When a substitutional S dopant complexed with a substitutional C dopant in silicon (charge +1, C3v symmetry, local vibrational mode: the only one, 2-fold degenerate) is calculated with RPBE at r2SCAN's lattice, the harmonic mode frequency ω (64-site supercell, Brillouin zone sampled at one point) is 740 cm^-1.
We ran PBEsol on the band of the skeletal bend at CH bonded to two C (the lower in wavenumber of 2 such; one mode per cell) at the reacting site after the step O-H* + SiPh(OMe)3 → O-SiPh(OMe)2* + MeOH on OH-terminated α-cristobalite SiO$_{2}$(101) with 4.9 single Si-OH groups per nm² (lateral cell size 1.6 nm²) (remark: such values missed their lab check in r2SCAN+rVV10; the product may have lower forms) and found that its harmonic vibrational frequency is 606 cm^-1.